Relaxed structures from a DFT study of these cases:
- an O vacancy with added F near the interface of amorphous HfO2 on amorphous SiO2 (model 2)
- an O vacancy near the interface of amorphous HfO2 on amorphous SiO2 (model 2)

They can include metastable forms and reference structures, such as a clean host or a free molecule. Learned potentials proposed many of the starting structures, and made any amorphous part.

A periodic cell (FHf40O150Si35, charge -1), relaxed in HSE06:
226
Lattice="11 0 0 0 11 0 0 0 24.807" pbc="T T T"
O 3.097 1.697 0.027
Hf 7.699 1.772 0.293
O 4.928 9.417 0.441
O 2.404 9.913 0.448
O 7.209 8.073 0.468
Hf 1.387 0.743 0.683
O 0.765 7.667 0.656
O 8.718 3.331 1.007
Hf 6.63 4.531 1.059
O 5.315 6.178 1.159
Hf 8.605 9.274 1.289
O 4.548 3.845 1.454
Hf 10.531 4.202 1.464
Hf 4.508 1.863 1.623
Hf 3.366 5.546 1.643
O 8.218 0.223 1.709
O 0.275 2.217 1.654
Hf 5.38 8.055 1.82
O 6.521 2.24 1.994
O 3.359 7.759 1.954
Hf 1.525 8.69 2.133
O 1.549 4.489 2.159
O 0.643 10.661 2.236
O 9.887 8.503 2.487
O 2.734 1.252 2.592
O 7.384 5.235 2.667
O 6.806 9.233 2.831
O 5.091 0.32 2.902
O 10.241 5.473 2.994
Hf 7.05 0.379 3.348
Hf 0.655 1.386 3.542
O 1.132 7.24 3.554
O 3.24 5.668 3.679
O 5.409 7.202 3.905
Hf 1.244 5.161 4.02
Hf 10.105 7.298 4.028
O 2.274 9.635 4.157
Hf 3.599 0.187 4.311
O 0 3.189 4.377
Hf 7.162 5.52 4.547
O 7.531 1.776 4.694
O 10.185 0.761 4.773
O 8.225 7.29 4.777
O 7.885 10.138 4.898
O 1.972 1.319 5.048
O 5.486 4.428 5.002
Hf 6.459 8.604 5
O 4.442 1.885 5.08
O 4.966 9.991 5.238
O 10.71 8.882 5.258
O 8.087 4.063 5.415
Hf 4.24 6.008 5.42
O 10.97 5.981 5.492
O 2.411 4.523 5.641
Hf 9.422 2.587 5.656
Hf 6.162 2.676 5.973
Hf 1.648 8.96 5.959
O 6.255 6.668 6.13
Hf 9.461 10.354 6.123
Hf 2.898 2.727 6.228
O 3.035 7.487 6.2
O 2.815 10.402 6.844
O 6.034 0.908 7.049
O 6.344 8.924 7.029
O 8.907 1.073 7.086
O 10.001 3.797 7.211
O 4.528 3.152 7.259
Hf 0.065 5.546 7.397
O 8.921 8.927 7.53
O 0.324 10.108 7.458
Hf 4.866 10.248 7.523
O 4.374 5.698 7.634
O 0.987 7.527 7.736
O 1.836 2.164 7.788
O 7.138 3.258 7.762
Hf 7.467 7.354 7.757
O 9.382 6.457 8.038
O 1.831 5.02 8.242
Hf 2.966 6.855 8.336
Hf 1.713 0.185 8.647
Hf 7.287 1.24 8.718
Hf 5.319 4.155 8.826
O 7.002 5.537 8.799
O 3.939 8.629 8.76
Hf 10.489 8.563 8.751
Hf 8.718 4.282 8.939
O 3.624 0.525 9.054
O 6.075 10.581 9.116
Hf 1.502 3.4 9.504
O 10.713 4.592 9.483
O 7.164 8.066 9.522
O 8.825 2.408 9.637
O 0.532 1.533 9.75
O 5.862 2.351 9.714
O 3.512 3.486 9.969
O 1.692 9.552 10.009
O 10.245 10.002 10.171
O 8.045 0.125 10.355
O 2.928 6.756 10.385
O 10.746 7.418 10.412
O 5.179 5.332 10.5
Hf 9.846 0.967 10.821
Hf 4.411 1.361 10.796
O 8.653 5.391 10.764
Hf 3.496 8.716 10.822
Hf 6.562 9.604 10.804
Hf 6.825 6.466 10.947
O 1.482 4.505 11.241
O 4.597 10.349 11.22
O 5.325 7.974 11.255
Hf 10.627 5.414 11.415
Hf 3.463 5.018 11.625
O 2.664 1.67 11.747
Hf 0.259 8.979 11.73
O 7.905 8.08 11.829
O 9.976 3.391 11.906
O 5.945 1.261 12.13
O 0.38 0.361 12.192
O 2.164 8.994 12.612
O 8.645 1.356 12.65
O 0.33 7.023 12.742
O 4.743 3.959 12.783
O 6.52 5.903 12.821
Si 1.62 1.186 12.889
O 7.244 10.153 12.866
Si 7.121 0.788 13.045
Si 8.926 2.964 13.038
O 7.44 3.527 12.973
O 9.805 9.368 13.022
O 2.728 5.985 13.242
Si 8.301 8.874 13.157
Si 6.151 4.46 13.401
O 1.099 2.422 13.772
O 0.322 4.884 13.767
Si 1.272 6.229 13.849
O 2.421 0.216 13.908
Si 2.352 9.64 14.134
O 9.63 3.07 14.478
O 7.94 8.167 14.535
O 6.956 1.096 14.595
Si 0.209 3.465 14.611
O 3.729 9.04 14.68
O 6.168 4.426 15.017
O 1.122 9.31 15.141
O 1.282 6.81 15.36
O 8.361 5.809 15.672
O 5.944 9.956 15.752
Si 6.16 0.541 15.878
Si 8.498 7.422 15.86
O 4.714 1.235 16.016
O 10.006 7.906 16.033
Si 4.634 9.044 16.006
O 0.628 3.771 16.102
Si 0.598 8.095 16.097
Si 7.199 4.782 16.2
O 5.123 7.547 16.301
F 1.195 1.407 16.689
O 7.811 3.447 16.857
O 2.948 2.919 17.042
O 7.591 7.823 17.144
O 7.068 0.916 17.154
O 3.788 9.587 17.259
Si 4.178 2.011 17.356
Si 1.293 2.931 17.367
O 6.378 5.526 17.375
Si 6.158 7.103 17.464
O 0.925 8.32 17.666
Si 7.005 2.409 17.797
O 5.458 2.857 17.889
O 0.039 2.438 18.4
O 3.854 0.904 18.509
O 1.655 4.263 18.468
Si 3.595 10.339 18.678
O 5.554 7.484 18.879
Si 0.846 9.089 19.108
O 2.126 10.041 19.223
O 7.62 2.344 19.254
O 10.57 10.079 19.277
O 9.596 4.294 19.658
Si 10.588 2.989 19.818
O 4.623 9.749 19.778
Si 1.969 4.323 20.021
Si 5.205 8.317 20.199
O 8.191 10.928 20.235
O 0.803 8.098 20.389
Si 8.188 1.514 20.491
O 3.461 3.854 20.495
O 7.83 6.219 20.521
O 9.032 8.475 20.464
Si 9.499 10.003 20.481
O 1.79 5.798 20.643
O 9.74 1.908 20.682
O 0.866 3.361 20.755
Si 9.045 5.192 20.867
O 4.218 7.437 21.119
O 6.539 8.538 21.055
Si 7.886 7.682 21.224
Si 0.714 6.773 21.313
O 10.252 6.114 21.356
O 5.886 4.161 21.63
O 7.271 1.937 21.756
Si 4.296 3.995 21.853
O 10.085 10.322 21.953
O 8.482 4.251 22.063
Si 7.127 3.438 22.364
O 4.15 2.54 22.634
O 3.858 5.355 22.65
Si 4.264 6.945 22.66
O 8.187 7.58 22.818
O 1.009 7.021 22.883
O 3.848 10.788 23.206
O 5.74 7.002 23.297
O 3.453 8.12 23.47
Si 9.965 10.818 23.474
Si 4.195 1.308 23.658
O 8.77 0.87 23.755
O 0.349 0.533 23.891
O 6.841 3.276 23.96
Si 7.194 7.054 23.973
Si 3.664 9.515 24.267
Si 0.997 6.461 24.41
O 9.645 9.604 24.509
O 7.619 5.661 24.592
O 5.493 1.234 24.668
O 10.896 5.286 24.704
O 2.439 5.826 24.772

A periodic cell (FHf40O150Si35, charge -1), relaxed in HSE06:
226
Lattice="11 0 0 0 11 0 0 0 24.807" pbc="T T T"
O 3.093 1.675 0.033
Hf 7.687 1.731 0.278
O 4.915 9.374 0.411
O 2.385 9.864 0.435
O 7.244 8.079 0.489
Hf 1.398 0.715 0.712
O 0.717 7.603 0.791
O 8.7 3.301 1.002
Hf 6.669 4.532 1.007
O 5.339 6.162 1.155
Hf 8.655 9.266 1.307
O 4.584 3.817 1.421
Hf 10.521 4.143 1.51
Hf 4.517 1.835 1.616
Hf 3.389 5.511 1.627
O 8.239 0.201 1.725
O 0.276 2.178 1.698
Hf 5.398 8.043 1.808
O 6.526 2.155 2.003
O 3.383 7.736 1.964
O 1.568 4.452 2.167
Hf 1.563 8.671 2.168
O 0.67 10.629 2.275
O 2.751 1.237 2.607
O 9.884 8.505 2.556
O 7.399 5.181 2.657
O 6.804 9.213 2.848
O 5.083 0.266 2.887
O 10.265 5.452 3.015
Hf 7.05 0.356 3.337
Hf 0.681 1.348 3.567
O 1.174 7.226 3.615
O 3.279 5.633 3.661
O 5.447 7.16 3.901
Hf 1.28 5.142 4.015
Hf 10.136 7.268 4.046
O 2.312 9.613 4.159
Hf 3.632 0.165 4.323
O 0.007 3.152 4.379
Hf 7.201 5.485 4.538
O 7.564 1.736 4.697
O 10.235 0.718 4.827
O 8.257 7.253 4.796
O 7.931 10.105 4.887
O 5.522 4.402 5
Hf 6.508 8.571 4.982
O 2.012 1.304 5.064
O 4.487 1.87 5.063
O 5.012 9.964 5.245
O 10.742 8.848 5.282
O 8.12 4.026 5.419
Hf 4.284 5.99 5.394
O 10.989 5.928 5.493
O 2.445 4.506 5.634
Hf 9.457 2.543 5.666
Hf 1.681 8.93 5.943
Hf 6.208 2.653 5.961
O 6.286 6.646 6.133
Hf 9.477 10.303 6.139
Hf 2.945 2.716 6.215
O 3.062 7.454 6.184
O 2.871 10.387 6.813
O 6.07 0.893 7.047
O 6.453 8.923 7.009
O 8.915 1.016 7.115
O 10.073 3.708 7.221
O 4.572 3.115 7.255
Hf 0.086 5.493 7.38
O 0.377 10.129 7.433
Hf 4.933 10.216 7.486
O 4.4 5.653 7.611
O 9.048 8.848 7.587
O 1.004 7.479 7.725
O 1.886 2.156 7.787
O 7.183 3.239 7.761
Hf 7.525 7.322 7.753
O 9.338 6.265 7.982
O 1.858 4.979 8.241
Hf 2.987 6.805 8.297
Hf 1.767 0.196 8.588
Hf 7.339 1.218 8.714
O 3.988 8.59 8.689
Hf 5.349 4.131 8.813
O 7.003 5.515 8.816
Hf 10.644 8.631 8.808
Hf 8.731 4.278 8.909
O 3.669 0.477 9.05
O 6.138 10.545 9.093
Hf 1.527 3.374 9.509
O 10.74 4.564 9.494
O 7.198 8.035 9.518
O 5.893 2.328 9.694
O 8.87 2.395 9.652
O 0.569 1.501 9.758
O 1.653 9.477 9.866
O 3.542 3.455 9.964
O 2.961 6.733 10.347
O 10.256 10.002 10.261
O 8.07 0.131 10.388
O 10.752 7.411 10.432
O 5.2 5.303 10.496
Hf 3.532 8.705 10.711
Hf 9.87 0.978 10.848
Hf 4.449 1.346 10.774
O 8.672 5.361 10.764
Hf 6.595 9.584 10.789
Hf 6.838 6.443 10.935
O 1.513 4.486 11.248
O 5.333 7.952 11.212
O 4.638 10.332 11.202
Hf 10.64 5.392 11.382
Hf 3.506 4.99 11.606
O 2.699 1.666 11.737
O 7.887 8.067 11.836
Hf 0.25 8.956 11.788
O 10.018 3.375 11.976
O 5.985 1.276 12.096
O 0.431 0.33 12.235
O 2.247 8.976 12.465
O 8.675 1.343 12.719
O 0.371 6.968 12.748
O 4.785 3.924 12.778
O 6.542 5.872 12.818
Si 1.696 1.143 12.888
O 7.24 10.154 12.883
Si 7.125 0.791 13.048
Si 8.991 2.942 13.13
O 7.516 3.532 13.105
O 9.777 9.316 13.051
O 2.807 5.974 13.225
Si 8.263 8.853 13.171
Si 6.173 4.441 13.43
O 0.446 4.824 13.826
Si 1.351 6.19 13.827
O 2.552 0.157 13.861
O 1.217 2.335 13.863
Si 2.398 9.577 13.995
O 7.868 8.132 14.534
O 6.855 1.14 14.576
O 9.757 3.018 14.555
Si 0.335 3.418 14.643
O 3.645 8.906 14.716
O 1.004 9.238 14.75
O 6.114 4.413 15.052
O 1.357 6.801 15.329
O 8.324 5.747 15.666
O 5.824 10.002 15.659
Si 8.473 7.362 15.824
Si 6.058 0.577 15.853
O 10.005 7.796 15.883
Si 0.572 8.119 15.862
Si 4.606 9.001 16.002
O 4.631 1.314 16.084
O 0.855 3.707 16.128
Si 7.159 4.742 16.235
O 5.174 7.534 16.286
F 0.489 0.102 16.945
O 7.78 3.411 16.897
O 6.99 0.892 17.122
O 7.627 7.786 17.139
O 0.942 8.634 17.335
O 3.813 9.536 17.289
O 2.781 2.566 17.444
O 6.367 5.513 17.412
Si 6.184 7.099 17.478
Si 4.238 1.926 17.55
Si 1.421 3.412 17.613
Si 7.026 2.342 17.858
O 5.477 2.866 18
Si 0.695 10.049 18.118
O 0.218 2.684 18.424
O 1.829 4.72 18.494
O 4.235 0.746 18.651
Si 3.584 10.283 18.707
O 5.548 7.519 18.862
O 2.016 10.44 18.929
O 10.462 10.166 19.085
O 7.757 2.122 19.234
O 9.501 4.382 19.622
Si 10.58 3.168 19.845
O 4.232 9.492 19.933
Si 1.943 4.762 20.13
Si 5.103 8.188 20.247
O 8.896 8.405 20.32
O 8.517 10.787 20.432
Si 8.382 1.344 20.522
O 3.378 4.145 20.587
O 7.676 6.222 20.596
Si 9.909 9.657 20.552
O 9.881 1.988 20.661
O 0.827 3.734 20.713
O 1.657 6.243 20.659
O 0.277 8.501 20.781
Si 8.948 5.251 20.882
O 4.274 7.141 21.14
O 6.411 8.572 21.079
Si 7.787 7.739 21.201
O 10.153 6.135 21.412
Si 0.471 7.075 21.441
O 5.862 4.023 21.588
O 7.396 1.871 21.726
Si 4.285 3.981 21.907
O 8.455 4.237 22.043
O 10.237 10.267 22.049
Si 7.146 3.352 22.315
O 4.065 2.483 22.579
Si 4.286 6.863 22.73
O 8.152 7.681 22.797
O 3.941 5.263 22.856
O 0.854 7.071 23.019
O 3.817 10.759 23.2
O 5.749 7.021 23.36
O 3.441 8.086 23.423
Si 10.016 10.79 23.514
Si 4.164 1.279 23.643
O 8.754 0.773 23.795
O 0.334 0.626 23.945
O 6.857 3.24 23.926
Si 7.226 7.088 23.973
Si 3.645 9.475 24.244
Si 0.933 6.442 24.492
O 5.478 1.222 24.638
O 7.66 5.683 24.568
O 9.767 9.588 24.59
O 10.871 5.23 24.765
O 2.402 5.837 24.802

A periodic cell (FHf40O150Si35, charge +1), relaxed in HSE06:
226
Lattice="11 0 0 0 11 0 0 0 24.807" pbc="T T T"
O 3.083 1.724 0.052
Hf 7.682 1.78 0.305
O 4.906 9.435 0.427
O 2.379 9.928 0.436
O 7.179 8.11 0.478
O 0.767 7.655 0.647
Hf 1.373 0.757 0.68
O 8.699 3.353 0.995
Hf 6.641 4.575 1.049
O 5.322 6.213 1.16
Hf 8.614 9.284 1.278
O 4.58 3.862 1.465
Hf 10.533 4.202 1.455
Hf 4.504 1.876 1.643
Hf 3.382 5.557 1.638
O 8.224 0.227 1.7
O 0.266 2.227 1.662
Hf 5.366 8.093 1.821
O 6.526 2.2 2.029
O 3.35 7.772 1.952
O 1.558 4.499 2.148
Hf 1.516 8.698 2.117
O 0.644 10.673 2.239
O 9.905 8.514 2.472
O 2.731 1.269 2.608
O 7.404 5.261 2.664
O 6.806 9.248 2.845
O 5.077 0.299 2.896
O 10.254 5.482 2.979
Hf 7.044 0.389 3.332
Hf 0.672 1.391 3.542
O 1.144 7.255 3.565
O 3.252 5.676 3.674
O 5.411 7.217 3.919
Hf 1.252 5.172 4.004
Hf 10.111 7.303 4.007
O 2.288 9.643 4.149
Hf 3.61 0.191 4.318
O 0.002 3.191 4.376
Hf 7.185 5.532 4.544
O 7.553 1.77 4.701
O 10.211 0.758 4.79
O 8.24 7.303 4.785
O 7.9 10.142 4.902
O 5.502 4.443 5.003
Hf 6.477 8.616 5.003
O 1.991 1.328 5.059
O 4.47 1.903 5.058
O 10.722 8.874 5.258
O 4.984 10.007 5.266
O 8.095 4.062 5.412
Hf 4.26 6.028 5.397
O 10.965 5.979 5.476
Hf 9.435 2.581 5.641
O 2.41 4.54 5.637
Hf 6.187 2.694 5.949
Hf 1.666 8.954 5.928
O 6.282 6.681 6.138
Hf 9.476 10.344 6.11
Hf 2.928 2.748 6.2
O 3.059 7.493 6.212
O 2.844 10.401 6.832
O 6.372 8.938 7.05
O 6.057 0.914 7.054
O 8.923 1.06 7.099
O 10.022 3.78 7.211
O 4.554 3.148 7.255
Hf 0.089 5.527 7.362
O 0.355 10.1 7.441
Hf 4.898 10.264 7.517
O 4.41 5.698 7.638
O 8.959 8.917 7.554
Hf 7.495 7.353 7.749
O 1.005 7.5 7.725
O 1.872 2.159 7.768
O 7.175 3.245 7.753
O 9.413 6.436 8.036
O 1.862 5.013 8.225
Hf 2.99 6.835 8.322
Hf 1.743 0.207 8.575
Hf 7.343 1.232 8.674
Hf 10.551 8.537 8.727
Hf 5.353 4.14 8.817
O 7.04 5.523 8.804
O 3.927 8.642 8.786
Hf 8.746 4.278 8.914
O 3.647 0.491 9.051
O 6.124 10.611 9.153
Hf 1.551 3.41 9.483
O 10.746 4.585 9.479
O 7.144 8.039 9.522
O 8.841 2.401 9.645
O 5.913 2.341 9.703
O 0.594 1.547 9.751
O 3.55 3.463 9.97
O 1.602 9.509 9.959
O 10.295 10.05 10.162
O 8.209 0.026 10.319
O 2.952 6.73 10.382
O 10.733 7.42 10.426
O 5.208 5.311 10.501
Hf 9.927 1.051 10.831
Hf 4.476 1.321 10.764
O 8.687 5.345 10.778
Hf 3.526 8.674 10.821
Hf 6.577 9.559 10.811
Hf 6.864 6.423 10.937
O 1.516 4.484 11.239
O 4.619 10.311 11.219
O 5.338 7.946 11.276
Hf 10.658 5.41 11.381
Hf 3.506 4.983 11.624
O 2.758 1.616 11.764
O 7.945 8.035 11.809
Hf 0.281 8.954 11.758
O 10.026 3.304 11.895
O 6.044 1.189 12.084
O 0.444 0.332 12.189
O 8.701 1.311 12.644
O 2.195 8.986 12.598
O 0.377 7.017 12.738
O 4.782 3.926 12.793
O 6.566 5.866 12.817
Si 1.697 1.136 12.877
O 7.281 10.092 12.851
Si 7.191 0.723 13.036
Si 8.956 2.921 13.033
O 7.476 3.483 12.992
O 9.829 9.333 13.035
Si 8.329 8.813 13.149
O 2.77 5.957 13.248
Si 6.188 4.431 13.41
O 0.348 4.868 13.722
O 1.173 2.382 13.758
Si 1.312 6.211 13.833
O 2.453 0.184 13.952
Si 2.418 9.599 14.129
O 9.685 3.033 14.468
Si 0.252 3.44 14.513
O 7.956 8.103 14.519
O 7.087 1.005 14.595
O 3.817 9.004 14.629
O 6.207 4.403 15.03
O 1.201 9.254 15.15
O 1.295 6.747 15.366
O 8.41 5.772 15.69
O 6.038 9.866 15.78
Si 6.293 0.443 15.87
O 4.839 1.137 15.92
Si 8.527 7.389 15.854
O 0.734 3.708 16.013
O 10.033 7.895 15.996
Si 4.686 8.995 15.982
Si 0.625 8.05 16.092
Si 7.235 4.763 16.216
O 5.139 7.497 16.319
O 3.143 2.913 16.643
O 7.858 3.423 16.865
O 7.626 7.797 17.138
O 7.144 0.873 17.17
Si 4.29 1.95 17.203
Si 1.68 3.233 17.203
O 3.784 9.581 17.18
O 6.42 5.503 17.401
Si 6.195 7.085 17.48
O 0.916 8.273 17.669
F 1.214 1.81 17.773
Si 7.059 2.374 17.793
O 5.498 2.808 17.824
O 10.281 2.649 18.225
O 3.773 0.923 18.344
O 1.839 4.332 18.364
Si 3.57 10.344 18.59
O 5.595 7.51 18.886
Si 0.835 9.066 19.101
O 2.114 10.03 19.158
O 7.582 2.354 19.29
O 10.569 10.072 19.279
O 9.538 4.43 19.733
O 4.619 9.802 19.689
Si 10.354 3.028 19.813
Si 1.953 4.281 19.98
Si 5.188 8.378 20.171
O 8.186 10.95 20.243
O 0.839 3.186 20.418
O 0.799 8.069 20.378
O 3.412 3.836 20.498
O 8.997 8.5 20.468
Si 9.493 10.018 20.488
Si 8.099 1.517 20.555
O 1.607 5.694 20.617
O 7.725 6.291 20.606
O 9.63 1.99 20.802
Si 8.933 5.282 20.968
O 4.185 7.5 21.078
O 6.49 8.65 21.063
Si 0.65 6.771 21.333
Si 7.821 7.778 21.258
O 10.162 6.176 21.454
O 5.832 4.189 21.639
O 7.155 1.943 21.79
Si 4.247 4.025 21.868
O 10.089 10.353 21.947
O 8.407 4.26 22.097
Si 7.047 3.452 22.399
O 3.789 5.416 22.581
Si 4.232 6.998 22.624
O 4.098 2.585 22.66
O 8.137 7.691 22.844
O 1.038 7 22.873
O 3.822 10.829 23.205
O 5.706 7.019 23.269
O 3.425 8.164 23.439
Si 9.955 10.853 23.472
O 8.74 0.888 23.741
Si 4.171 1.341 23.676
O 0.33 0.588 23.883
O 6.79 3.302 23.992
Si 7.148 7.105 23.977
Si 3.643 9.547 24.255
Si 1.014 6.447 24.41
O 9.657 9.633 24.505
O 7.602 5.706 24.562
O 5.475 1.258 24.676
O 10.916 5.267 24.683
O 2.463 5.827 24.762
